crystal  case  theory  remark  shortest bond length Mo-O [Å]  longest bond length Mo-O [Å]  shortest bond length Mo-Mo [Å]  longest bond length Mo-Mo [Å]  bond length Mo-F (to the adsorbate) [Å]
O(2×1)/Mo(110) with threefold-hollow adsorption at θ_O = 0.5  surface Mo atom (bonded to 2 O and 10 Mo, and to F of the adsorbate; 1.1 Å below the adsorbate-free surface's top heavy atom; one of 2 alike) beside reacted XeF2 (split into Xe (with no bond to the surface) and 2 × F (on Mo)), adsorbed at an areal density of 0.89/nm²  r²SCAN+rVV10  other products may be lower  2.03  2.06  2.68  3.21  2.28